Calculated properties

We ran PET-MAD-S 1.6+D3(BJ) (machine-learned potential) on ordered Mg0.25Zn0.75O (#215) (-3% uniaxial strain along [001]) and found that its energy relative to the unstrained cell is 1.498 meV/atom and its uniaxial stress, positive in tension is -1.279 GPa.